Task: estimate the r2SCAN result for Sc2In3Pb3 (P-4m2).
Answer: formation enthalpy -0.24 eV per atom

Task: estimate the PBE result for gallium orthoborate (C2/c).
Answer: theoretical minimum direct band gap 4.06 eV

Task: estimate the r2SCAN result for Cs2NaLiSe4 (I-42m).
Answer: mean atomic volume 34.9 Å³/atom

Task: estimate the r²SCAN+rVV10 result for AgPbSF (Cmme).
Answer: net magnetization 0.00 μB/atom